DFT results

Calculations on ordered Cd0.5Zn0.5Te in P3m1 with Stillinger-Weber (force field) yield a volume of 31.0 Å³/atom. With PET-OMat-S (machine-learned potential), we obtain for CoRu in Pm-3m a volume of 12.5 Å³/atom.